We ran LDA on LiBaSr3B3N6 (space group R-3m) (remark: doubtful: it includes the strain energy of another functional's geometry) and found that its energy of mixing from LiSr4B3N6 and LiBa4B3N6 in the Im-3m structure is -4.065 meV/atom.
We ran HSE06 on LiBa3SrB3N6 (space group R-3m, No. 166) (remark: doubtful: the cell and its end members may not have kept one structure) and found that its energy of mixing from LiSr4B3N6 and LiBa4B3N6 in the Im-3m structure is 0.548 meV/atom.